Computed values

β-silicon nitride (P6$_3$/m, No. 176), Sr-on-Si substitution
functional: DD-RSH-CAM
remark: this charge state isn't settled
nearest-neighbor Sr-N distance (charge state -2): 2.33 angstrom
displacement of Sr from the lattice site in charge state -2: 2.23 angstrom